Computed values

gaseous S(NHMe)(NEtMe)⁻ (doublet, in loosely held pieces, anion of: (ethylmethylamido)(methylamido)sulfur) was studied in ωB97X-D3(BJ) (remark: the ion is at best metastable), where its closest S-N distance equals 1.776 Å.